{"compound": "solid Al3(C6H18PSi2)3H6 (C6H18PSi2 has SMILES C[Si](C)(C)[P-][Si](C)(C)C)", "system": "molecular crystal, space group P63", "method": "r2SCAN-D4//rev-vdW-DF2", "remark": "the same calculation in rev-vdW-DF2 missed its lab check on differences between like compounds; melting and decomposition are ignored; this method overstates metal-organics' vapor pressures, on average over tenfold", "common logarithm of the equilibrium vapor pressure in Pa at 25 °C": -5.6, "common logarithm of the equilibrium vapor pressure in Pa at 200 °C": 3.4, "common logarithm of the equilibrium vapor pressure in Pa at 250 °C": 4.9, "common logarithm of the equilibrium vapor pressure in Pa at 300 °C": 6.0, "sublimation point at 1 Torr [K]": 436}
{"compound": "solid Hf(C15H39N4Si3)(NHtBu) (C15H39N4Si3 has SMILES C[Si](C)(C)[N-]CCN(CC[N-][Si](C)(C)C)CC[N-][Si](C)(C)C)", "system": "molecular crystal, space group Cc, 2 formula units per primitive cell, hypothetical packing copied from the Zr analogue, an ordered model of a disordered crystal", "method": "PBE0-D4//rev-vdW-DF2", "remark": "the same calculation in rev-vdW-DF2 missed its lab check on differences between like compounds; melting and decomposition are ignored; this method overstates metal-organics' vapor pressures, on average over tenfold", "common logarithm of the equilibrium vapor pressure in Pa at 25 °C": -2.3, "common logarithm of the equilibrium vapor pressure in Pa at 150 °C": 3.5, "common logarithm of the equilibrium vapor pressure in Pa at 200 °C": 4.9, "common logarithm of the equilibrium vapor pressure in Pa at 250 °C": 6.1, "sublimation point at 1 Torr [K]": 385}